Simulation summary

CsMgSb (space group P4/nmm) / r²SCANh / E$_{form}$: -0.77 eV atom⁻¹